an unsupported (001) nanosheet comprising 6 cationic layers of orthorhombic Pca21-Hf<sub>0.5</sub>Zr<sub>0.5</sub>O<sub>2</sub> (polar axis c, Hf and Zr in alternate planes, 1×2 cell, with 2 × (OH⁻ added on the positive face and H⁺ added on the negative face), doped with 2 N for O and 1 O vacancy per 53 Å² cell, dopants in the outermost cation layer at the polarization's negative face) was studied in LDA on r2SCAN+rVV10 geometries (remark: the same calculation in r2SCAN+rVV10 missed its lab check; includes a lasting rearrangement of the host; includes the doped film's leaving its phase with the dopants in the middle), where its dopant segregation energy with respect to the film centre (negative if favourable) equals -0.677 eV per N.